La₃HfSb₅ in P6₃/mcm; r2SCAN+rVV10; EFG Vzz (La) 2.67 ×10²¹ V/m²; asymmetry parameter η of the La EFG tensor 0.30; magnitude of e²qQ/h at the La site 13.3 MHz; highest NQR transition frequency for La 2.82 MHz; EFG Vzz (Hf) -16.2 ×10²¹ V/m²; asymmetry parameter η of the Hf EFG tensor 0.00